Simulation summary

BLYP predicts that ordered Zr₀.₅Ti₀.₅Si in Cmmm (remark: doubtful: it relaxed to a cell whose proportions differ from the given one's by over 8%) has a formation energy of -0.33 eV atom⁻¹.

PET-MAD-S 1.6 (machine-learned potential) predicts that ZnAl in Cm has a formation energy of 0.03 eV atom⁻¹.

LDA gives AlGaN2 in P3m1 a formation energy of -1.29 eV atom⁻¹.

revPBE gives RuIr₂VO₈ in Cmm2 (remark: doubtful: it includes the strain energy of another functional's geometry) a formation energy of -1.16 eV atom⁻¹.